Computed values

1. Co4Ag2AlSn [No. 123], superlattice, 1/1 stacking: DFT-LDA (remark: doubtful) bulk modulus B 183 GPa
2. Mo2B3 [No. 63]: MACE-MPA-0 (machine-learned potential) bulk modulus B 332 GPa
3. RbAlAsH [No. 160]: PET-MAD-S 1.6+D3(BJ) (machine-learned potential) bulk modulus B 37 GPa
4. Sc8FeRuCo2 [No. 18], superlattice, 2/2 stacking: PET-OMat-S (machine-learned potential) bulk modulus B 84 GPa
5. MnIrPt2 [No. 123]: GGA-PBEsol (remark: not the ground state) bulk modulus B 277 GPa
6. Fe2Pt3Co [No. 123]: EAM (force field) bulk modulus B 220 GPa
7. Cd4SSeTe2 [No. 82]: PET-MAD-S 1.6+D3(BJ) (machine-learned potential) bulk modulus B 46 GPa
8. L12 PtCo3: MACE-MPA-0 (machine-learned potential) bulk modulus B 216 GPa
9. HfTiSe3 [No. 11]: SevenNet-l3i5 (machine-learned potential) bulk modulus B 51 GPa
10. rock-salt CaO [Fm-3m]: rigid-ion Morse (force field) bulk modulus B 120 GPa [experiment: bulk modulus 114.7 GPa (cubic)]
11. Cu5Au5Sn2 [No. 4], superlattice, 2/2 stacking: SevenNet-0 (machine-learned potential) bulk modulus B 111 GPa
12. VMnCr [No. 67], superlattice, 2/2 stacking: PET-OMat-S (machine-learned potential) bulk modulus B 204 GPa
13. Ti2Pd2SiGe [No. 26], superlattice, 4/4 stacking: GGA-PBEsol bulk modulus B 175 GPa
14. metacinnabar (HgS): CHGNet 0.3.0 (machine-learned potential) bulk modulus B 59 GPa [experiment: HgS (phase not stated): bulk modulus 68.6 GPa]
15. Ca4CdSnPb [No. 160], superlattice, 1/1 stacking: MACE-MPA-0 (machine-learned potential) bulk modulus B 31 GPa
16. Cu2PdAuSn2 [No. 129], superlattice, 2/2 stacking: MACE-MPA-0 (machine-learned potential) bulk modulus B 88 GPa